First-principles data

Calculations on 1T-zirconium(IV) telluride [P-3m1] (wavelength: 705, thickness: 10) with r²SCAN+D4 yield an optical reflectivity at a wavelength of 705 nm of 54 %, a plasmonic figure of merit −ε′/ε″ at 705 nm of 0.32, a L* of 66, an a* of 13, a CIELAB b* of 17 and a C*ab of 21.